{"formula": "Al2ZrSrGe2", "sg": "Imm2", "case": "(010)-oriented surface, 4.2 Å film", "xc": "PBE", "work function φ [eV]": 3.4}
{"formula": "NiLiOS", "sg": "P3m1", "case": "(11-20)-oriented surface, 4.5 Å film", "xc": "PBE", "work function φ [eV]": 5.1}
{"formula": "yttrium monochloride", "case": "sheet", "xc": "PBE", "work function φ [eV]": 4.7}
{"formula": "Al12Ta", "sg": "Im-3", "case": "(001)-oriented surface, 3.8 Å film", "xc": "r2SCAN", "work function φ [eV]": 4.3}
{"formula": "hexagonal SnTi3", "case": "(0001)-oriented surface, 9.4 Å film", "xc": "LDA", "work function φ [eV]": 4.6}
{"formula": "indium", "case": "(001) film, about 12 Å thick, with Ag for the outermost In", "xc": "WC", "work function φ [eV]": 4.2}
{"formula": "PdPtGeSi", "sg": "Pmn21", "case": "(100)-oriented surface, 7.2 Å film", "xc": "r2SCAN", "work function φ [eV]": 4.7}
{"formula": "ZrTiSi2", "case": "(100) film, about 8 Å thick (on the ordered crystal's own axes), with Hf for the outermost Ti", "xc": "PBE", "work function φ [eV]": 3.5}
{"formula": "LaSe", "case": "(110) film, about 8 Å thick, with Pb for the outermost La", "xc": "r2SCAN+SOC", "work function φ [eV]": 3.9}
{"formula": "hafnium diselenide", "case": "P-for-Se substitution in a sheet, 12.5% P", "xc": "MS2", "work function φ [eV]": 5.5}
{"formula": "GaNi2Sb", "sg": "Pmn21", "case": "(100)-oriented surface, 5.5 Å film", "xc": "PBEsol", "work function φ [eV]": 4.7}
{"formula": "tetragonal tungsten disilicide", "sg": "I4/mmm", "case": "(110)-oriented surface, 9.1 Å film", "xc": "PBEsol", "work function φ [eV]": 4.4, "measured": "WSi2 (I4/mmm): work function = 4.7 eV (approximate mid-value of reported values)"}
{"formula": "InScYN3", "sg": "C2/m", "case": "(100)-oriented surface, 4.9 Å film", "xc": "PBEsol", "work function φ [eV]": 3.2}
{"formula": "ZrHfCo4Si4", "sg": "C2/m", "case": "(010)-oriented surface, 3.7 Å film", "xc": "PBE", "work function φ [eV]": 4.7}
{"formula": "MnP-type nickel germanide", "case": "(010)-oriented surface, 8.7 Å film", "xc": "r2SCAN", "work function φ [eV]": 4.7}
{"formula": "PdRuSi4", "sg": "R-3m", "case": "(11-20)-oriented surface, 4.0 Å film", "xc": "PBE", "work function φ [eV]": 4.8}
{"formula": "In2SeS", "case": "Br-for-Se substitution in a sheet, 1 in 9", "xc": "WC", "remark": "doubtful", "work function φ [eV]": 4.2}
{"formula": "Al3Ag", "sg": "R-3m", "case": "(010)-oriented surface, 4.3 Å film", "xc": "r2SCAN", "work function φ [eV]": 4.5}
{"formula": "AlSrSi", "sg": "P-6m2", "case": "(11-20)-oriented surface, 8.5 Å film", "xc": "PBEsol", "work function φ [eV]": 3.8}
{"formula": "Ta2As3P", "sg": "Cm", "case": "(010)-oriented surface, 8.3 Å film", "xc": "revPBE", "work function φ [eV]": 4.5}
{"formula": "NbTiSi4", "sg": "Amm2", "case": "(010)-oriented surface, 3.5 Å film", "xc": "PBEsol", "work function φ [eV]": 4.7}
{"formula": "dicalcium cuprate", "sg": "Immm", "case": "(001)-oriented surface, 12.0 Å film", "xc": "optB88-vdW", "work function φ [eV]": 2.9}
{"formula": "Nb2CS2", "case": "Sb-for-S substitution in a sheet, 12.5% Sb", "xc": "LDA", "remark": "doubtful", "work function φ [eV]": 5.9}
{"formula": "CuCoSi4", "sg": "R-3m", "case": "(11-20)-oriented surface, 5.8 Å film", "xc": "BLYP", "work function φ [eV]": 4.5}